Simulation summary

| Compound | Space group | Method | Enthalpy of formation [eV per atom] |
|---|---|---|---|
| RbMoO2F3 | Imma, no. 74 | r²SCAN | -2.69 |